First-principles data

We ran PET-OMAD-S (machine-learned potential) on ordered MgSiSb0.5P0.5As in C2 and found that its bulk modulus B is 59 GPa.